Simulation summary

formula	method	remark	log10(k/s⁻¹) at 300 °C and 100 Pa N2
the gas-phase reaction cyclo[CH2CHCHCH2CHCHCHCH] → cyclo[CHCHCHCHCHCHCHCH] + H2	transition-state theory on r2SCAN-D4//PBE0-D3(BJ) with Lindemann falloff	the same calculation in ωB97M-V missed its lab check on main-group rates	-10.8